First-principles data

compound, space group, theory, remark, result
CsTlMnCl4, "P4/nmm, tetragonal", r2SCAN+U, -, largest site-resolved magnetic moment 4.45 μ_B; magnetization 0.00 T; energy advantage of parallel spin alignment over the best alternative arrangement -28 meV per magnetic atom
Sr5Ti5O13, P4/m, DFT (r2SCAN), the magnetic order is undecided, largest site-resolved magnetic moment 0.41 μ_B; magnetization 0.16 T; magnitude of the spin polarization at the Fermi level 89 %; energy advantage of parallel spin alignment over the best alternative arrangement 2 meV per magnetic atom
NaGdPd2F8, "I422, tetragonal", DFT (r2SCAN), the magnetic order is undecided, largest site-resolved magnetic moment 6.88 μ_B; magnetization 0.50 T; energy advantage of parallel spin alignment over the best alternative arrangement 0.0 meV per magnetic atom
Co2RuAl, "Fm-3m, cubic", DFT (r2SCAN), -, largest site-resolved magnetic moment 1.73 μ_B; magnetization 1.12 T; magnitude of the spin polarization at the Fermi level 30 %; energy advantage of parallel spin alignment over the best alternative arrangement 136 meV per magnetic atom